{"formula": "1T-HfTe₂", "sg": "P3̄m1, No. 164", "case": "Ga_Hf, sublattice concentration 1/9", "xc": "optPBE-vdW", "DOS near E_F (about ±0.4 eV) [states/eV per atom]": 0.307}
{"formula": "Hf₃ZnGa₃", "sg": "C2/m, No. 12", "xc": "r2SCAN meta-GGA", "DOS near E_F (about ±0.4 eV) [states/eV per atom]": 0.451}
{"formula": "MgLaCu2Al", "sg": "I-4m2", "case": "Ba substituting for La, 1 in 5", "xc": "r2SCAN+rVV10", "DOS near E_F (about ±0.4 eV) [states/eV per atom]": 0.691}
{"formula": "MgZr2N3", "sg": "Pnma", "case": "Zn substituting for Mg, 1 in 8", "xc": "r2SCAN+SOC", "DOS near E_F (about ±0.4 eV) [states/eV per atom]": 0.164}
{"formula": "CrV2WN4", "sg": "P-6m2", "case": "S substituting for N (next to 3 V and 3 W), 1 in 16", "xc": "r2SCAN+rVV10", "DOS near E_F (about ±0.4 eV) [states/eV per atom]": 0.525}
{"formula": "Y₅Si₃", "sg": "P6₃/mcm, No. 193", "case": "Ba_Y (15-fold site), sublattice concentration 1/20", "xc": "DFT-LDA", "DOS near E_F (about ±0.4 eV) [states/eV per atom]": 0.710}
{"formula": "BaPdAuGe2", "sg": "Cmme", "case": "Sr substituting for Ba, 1 in 6", "xc": "r2SCAN meta-GGA", "DOS near E_F (about ±0.4 eV) [states/eV per atom]": 0.467}
{"formula": "C54 TiSi₂", "sg": "Fddd, No. 70", "case": "vanadium-for-Si substitution, sublattice concentration 1/24", "xc": "r2SCAN meta-GGA", "DOS near E_F (about ±0.4 eV) [states/eV per atom]": 0.419}
{"formula": "LaMnIn5", "sg": "P4/mmm", "xc": "DFT (PBEsol)", "DOS near E_F (about ±0.4 eV) [states/eV per atom]": 0.620, "spin polarisation near the Fermi level [%]": -28.70, "largest single-site spin moment (m_max) [μB]": 3.080}
{"formula": "Co₂HfSi₂", "sg": "I4/mmm, No. 139", "case": "Fe_Co, sublattice concentration 1/10", "xc": "HSE06 hybrid DFT", "DOS near E_F (about ±0.4 eV) [states/eV per atom]": 0.283}
{"formula": "Sc₆NiZn₅", "sg": "Cmmm, No. 65", "xc": "SOGGA", "DOS near E_F (about ±0.4 eV) [states/eV per atom]": 0.808}
{"formula": "Sc2HfP2", "sg": "P4/mbm", "xc": "HSE06 hybrid DFT", "DOS near E_F (about ±0.4 eV) [states/eV per atom]": 0.539}
{"formula": "ScHfPt₄Al₂", "sg": "P6̄m2, No. 187", "xc": "HSE06 hybrid DFT", "DOS near E_F (about ±0.4 eV) [states/eV per atom]": 0.382}
{"formula": "HfZr₃Bi₄", "sg": "Pmmn, No. 59", "case": "neutral V_Zr (next to 6 Bi, 1 Hf and 3 Zr), 32-atom simulation cell", "xc": "rVV10", "DOS near E_F (about ±0.4 eV) [states/eV per atom]": 0.637}
{"formula": "Sc₄RhPd₃", "sg": "P4/mmm, No. 123", "case": "In_Pd (next to 6 Pd and 8 Sc), sublattice concentration 1/12", "xc": "r2SCAN meta-GGA", "DOS near E_F (about ±0.4 eV) [states/eV per atom]": 0.629}
{"formula": "Sr2MgPt4Ga3", "sg": "P-4m2", "case": "neutral Ga vacancy (8-fold site), 40-atom cell", "xc": "rMS-RPBEl", "DOS near E_F (about ±0.4 eV) [states/eV per atom]": 0.416}
{"formula": "Mg₂IrCu₃", "sg": "R3̄m, No. 166", "case": "neutral Bᵢ, 24-atom simulation cell", "xc": "r2SCAN meta-GGA", "DOS near E_F (about ±0.4 eV) [states/eV per atom]": 0.327}
{"formula": "VRu2Ga", "sg": "Fm-3m", "case": "Mn substituting for Ru, 1 in 16", "xc": "HSE06 hybrid DFT", "DOS near E_F (about ±0.4 eV) [states/eV per atom]": 0.133}
{"formula": "Zr2PdAl3", "sg": "P63/mmc", "case": "Li substituting for Pd, 1 in 6", "xc": "mBEEF", "DOS near E_F (about ±0.4 eV) [states/eV per atom]": 0.815}
{"formula": "WV₂O₅N", "sg": "Cmm2, No. 35", "case": "pair in the close arrangement", "xc": "r2SCAN meta-GGA", "DOS near E_F (about ±0.4 eV) [states/eV per atom]": 0.363, "spin polarisation near the Fermi level [%]": 99.26, "net spin magnetization integrated over the cell [μB]": 6, "largest single-site spin moment (m_max) [μB]": 1.375, "pair interaction energy (negative = attractive) [eV]": 0.157}
{"formula": "Zr2AuZn", "sg": "P4/mmm", "case": "neutral Au-on-Zn antisite, 32-atom cell", "xc": "HSE06 hybrid DFT", "DOS near E_F (about ±0.4 eV) [states/eV per atom]": 0.782}
{"formula": "V₂NbTa₂C₅", "sg": "R3̄m, No. 166", "case": "neutral Nb_V, 40-atom simulation cell", "xc": "r2SCAN meta-GGA", "remark": "doubtful: the cells may differ in a second way, such as a distortion that only some of them made, so their differences needn't come from the stated change", "DOS near E_F (about ±0.4 eV) [states/eV per atom]": 0.377}
{"formula": "MgMn₆P₄", "sg": "P6̄m2, No. 187", "case": "neutral V_P (9-fold site), 33-atom simulation cell", "xc": "r2SCAN meta-GGA", "DOS near E_F (about ±0.4 eV) [states/eV per atom]": 0.498, "spin polarisation near the Fermi level [%]": 0.86, "net spin magnetization integrated over the cell [μB]": 45.29, "largest single-site spin moment (m_max) [μB]": 2.815}
{"formula": "A15 Nb₃Al", "case": "Cd_Al, 6.25% Cd doping", "xc": "MVS", "DOS near E_F (about ±0.4 eV) [states/eV per atom]": 1.164}
{"formula": "Hf2Cu3Ga", "sg": "Fmmm", "case": "neutral Hf-on-Cu antisite (site 2 of 2), 36-atom cell", "xc": "DFT (PBEsol)", "DOS near E_F (about ±0.4 eV) [states/eV per atom]": 0.648}
{"formula": "Y₄AsP₂", "sg": "P2₁/m, No. 11", "xc": "rev-vdW-DF2", "DOS near E_F (about ±0.4 eV) [states/eV per atom]": 0.589}
{"formula": "MgPtAl", "sg": "Pnma, No. 62", "case": "neutral Alᵢ, 24-atom simulation cell", "xc": "MN12-L", "DOS near E_F (about ±0.4 eV) [states/eV per atom]": 0.315}
{"formula": "MgPtPdAu", "sg": "Pmmm", "case": "Cd substituting for Mg, 1 in 8", "xc": "SOGGA11", "DOS near E_F (about ±0.4 eV) [states/eV per atom]": 0.598}
{"formula": "Nb₂FePd", "sg": "P4/mmm, No. 123", "case": "Ni_Fe, 25% Ni doping", "xc": "vdW-DF3-opt2", "DOS near E_F (about ±0.4 eV) [states/eV per atom]": 0.966}
{"formula": "GaAl₂N₂P", "sg": "P3m1, No. 156", "case": "C_N (site 1 of 4), 6.25% C doping", "xc": "HSE06 hybrid DFT", "DOS near E_F (about ±0.4 eV) [states/eV per atom]": 0.046}
{"formula": "TaNbC", "sg": "P3m1, No. 156", "case": "Sc_Nb (site 4 of 5), 6.67% Sc doping", "xc": "HSE06 hybrid DFT", "DOS near E_F (about ±0.4 eV) [states/eV per atom]": 0.253}
{"formula": "Sc₂Ni₄GaGe₃", "sg": "P4̄m2, No. 115", "case": "Zn_Ga, sublattice concentration 1/4", "xc": "DFT (PBEsol)", "DOS near E_F (about ±0.4 eV) [states/eV per atom]": 0.630}